{"formula": "InScAlN3", "sg": "P2/m", "xc": "r2SCAN", "mh* (harmonic average over directions) [m0]": 0.452}
{"formula": "Al4InSb5", "sg": "I-4", "xc": "LDA", "mh* (harmonic average over directions) [m0]": 0.151}
{"formula": "AlCuSiO4", "sg": "Imma", "xc": "PBEsol+D3(BJ)", "remark": "doubtful: the gap is so narrow that the bands may be inverted", "mh* (harmonic average over directions) [m0]": 1.988}
{"formula": "CsRbCl2", "sg": "P4/mmm", "xc": "SCAN+rVV10", "remark": "doubtful", "mh* (harmonic average over directions) [m0]": 1.446}
{"formula": "ScVO4", "sg": "Cmcm", "xc": "r2SCAN+D3(BJ)", "remark": "doubtful", "mh* (harmonic average over directions) [m0]": 1.991}
{"formula": "CdMg4S5", "sg": "I-4m2", "xc": "LDA", "mh* (harmonic average over directions) [m0]": 0.671}
{"formula": "FrAgS", "sg": "Cmcm", "xc": "PBEsol", "mh* (harmonic average over directions) [m0]": 0.445, "VRH shear modulus G [GPa]": 5.86, "VRH Young's modulus [GPa]": 15.61, "Poisson's ratio (Hill)": 0.333, "polycrystalline longitudinal elastic wave velocity vl [km/s]": 2.081}
{"formula": "TlCdInBr6", "sg": "P312", "xc": "LDA", "remark": "doubtful: it relaxed to a cell whose proportions differ from the given one's by over 8%", "mh* (harmonic average over directions) [m0]": 0.910}
{"formula": "LiK2F3", "sg": "C2/c", "xc": "PBEsol+D3(BJ)", "remark": "doubtful", "mh* (harmonic average over directions) [m0]": 2.362}
{"formula": "Sr4PBiO", "sg": "I4mm", "xc": "r2SCAN+D3(BJ)-ATM", "remark": "doubtful", "mh* (harmonic average over directions) [m0]": 0.362}
{"formula": "ScGa4YN6", "sg": "P3m1", "xc": "PBEsol", "mh* (harmonic average over directions) [m0]": 0.604}
{"formula": "Ba2RuGaO6", "sg": "Fm-3m", "xc": "r2SCAN", "remark": "not the ground state; doubtful", "mh* (harmonic average over directions) [m0]": 2.246}